Calculated properties

Calculations on an In atom (neighbours O at 2.07, 2.10, 2.13, 2.13 and 2.17 Å; nearest metal Ga at 3.10 Å; 5.12 Å from the defect) at an O vacancy holding one H (charge 0; as H on metal; the missing O was bonded to 1 In, 1 Ga and 2 Zn; nearest metals Ga at 1.8 Å, Zn at 1.9 Å, Zn at 2.2 Å, In at 2.4 Å and Zn at 3.4 Å) in amorphous InGaZnO4 quenched at 270 K/ps with HSE06 on r²SCAN geometries (remark: not checked against measurements; a learned potential made the glass; it may ionize in a larger cell; this method's Ga and In couplings were 30 to 70% too small in two measured radicals; the isotropic part lacks core polarization; this form is never the stable one in HSE06) yield an A_iso(¹¹⁵In) of 124 MHz, a smallest-magnitude principal value of the ¹¹⁵In hyperfine tensor of 122 MHz, a ¹¹⁵In hyperfine interaction along the principal axis of second-strongest coupling of 122 MHz and a ¹¹⁵In hyperfine interaction along the principal axis of strongest coupling of 127 MHz.